First-principles data

Na3BaAcO4 (space group Cm, #8), element: Na, temperature: 600, vacancies: 2
functional: PET-MAD corrected by r2SCAN, by classical dynamics
remark: an upper limit
log₁₀ of the 600 K Na ionic conductivity σ (Na vacancy fraction 2%, may be an upper limit): -1.27 log₁₀ of S/cm

Na2ZnO2 (space group Ibam, #72), element: Na, temperature: 600, vacancies: 2
functional: PET-MAD corrected by r2SCAN, by classical dynamics
log₁₀ of the 600 K Na ionic conductivity σ (Na vacancy fraction 2%, may be an upper limit): -0.35 log₁₀ of S/cm
activation energy of sodium self-diffusion with 2% vacancies on the sodium sublattice from molecular dynamics with a DFT-corrected interatomic potential: 0.08 eV